DFT results

MoPd6Cu intermetallic [#123] | r2SCAN | G 74.9 GPa | modulus of elasticity in tension 199 GPa | Poisson's ratio ν 0.33 | density ρ 11.4 g/cc | bulk modulus −V(∂P/∂V) 197 GPa | universal anisotropy index (5G_V/GR + KV/KR − 6) 0.89
CaAu4Si (calcium gold silicide) [#63] | r2SCAN | product of resistivity and electron mean free path along the least favourable axis 28.4 ×10⁻¹⁶ Ω m²